Calculated properties

hydrogen interstitial near the interface between orthorhombic HfO₂(100) and amorphous SiO₂, 1.0 Å deep in the amorphous SiO₂ measured from interface #2, number of bonds: 1 to O for charge +1 e, 1 to Hf and 1 to Si for charge -1 e by HSE06 hybrid DFT (remark: one site in one model; this method missed its lab check) → (+1/-1) charge transition level above the VBM of orthorhombic HfO₂ 4.54 eV, E_C − ε(+1/-1) for orthorhombic HfO₂ 1.49 eV, Fermi level above the amorphous SiO₂ VBM at which charge states +1 and -1 have equal formation energy 4.98 eV, E_c − E(+1/-1), amorphous SiO₂ 2.49 eV
O vacancy near the interface of orthorhombic HfO₂(100) on amorphous Al₂O₃, in orthorhombic HfO₂, 0.8 Å from interface 1, at a mixed 1Al/2Hf coordinated site by TASK (remark: one site in one model; the same calculation in HSE06 missed its lab check) → (+2/+1) charge transition level above the VBM of orthorhombic HfO₂ 4.09 eV, (+1/0) charge transition level above the VBM of orthorhombic HfO₂ 4.31 eV, (0/-1) charge transition level above the VBM of orthorhombic HfO₂ 5.22 eV, (-1/-2) charge transition level above the VBM of orthorhombic HfO₂ 5.22 eV